Computed values

PBEsol, quasi-harmonic to first order gives L21 AlNi2Zr a mean linear thermal expansivity at 300 K calculated with the PBEsol functional of 11.6 ppm/°C, an average linear thermal expansion coefficient from 300 to 1000 K calculated with PBEsol of 12.2 ppm/°C and a GGA-PBEsol mean Grüneisen coefficient at 300 K of 2.01.